Calculated properties

Calculations on G-type La2Si2O7 with MPB, on r²SCAN with the gap of HSE06 yield a min. wavelength for anomalous dispersion (negative β_2) in a waveguide of 582 nm.

Calculations on AlVSe2O8 (space group P21/c) with r²SCAN+U+rVV10 yield an average volume per atom of 12.3 Å³ per atom.

Calculations on cubic In8SbAs7 (space group F-43m) with r2SCAN (remark: without scattering by electrons) yield a lattice thermal conductivity along the a axis at room temperature from the Boltzmann transport equation with r2SCAN of 16.32 W m-1 K-1, a b-axis κ_l at room temperature obtained by solving the BTE with the r²SCAN functional of 16.32 W m-1 K-1, a r2SCAN BTE lattice thermal conductivity along c at room temperature of 16.32 W m-1 K-1, an isotopically pure average lattice thermal conductivity at room temperature (r2SCAN, BTE) of 16.35 W m-1 K-1 and a LTC in the direction of easiest heat flow at room temperature from the phonon Boltzmann equation at the r2SCAN level of 16.32 W m-1 K-1.

Calculations on monoclinic Gd2Cl3 (space group C2/m) with r2SCAN yield a modulus of rigidity (G) of 17 GPa and an E of 43 GPa.

Calculations on rhombohedral Ti2VP3O12 (space group R3c) with r²SCAN+U yield a bulk modulus B of 142 GPa.

Calculations on α-quartz BeF2 (space group P3_121) (temperature: 300) with HSE06 yield a κ_L along c at room temperature (HSE06, phonon BTE) of 2.46 W m-1 K-1.

Calculations on the (100) orthorhombic Cu13Pd3 surface (space group Amm2) with r2SCAN yield a surface energy per unit area of 1.71 J/m^2.

Calculations on zinc blende GaP (space group F-43m) with r²SCAN, averaged at 300 K, over all directions yield a mean hole effective mass m_h* of 0.40 m₀. Experimentally, it has a hole mass of 0.67 m_e (sphalerite).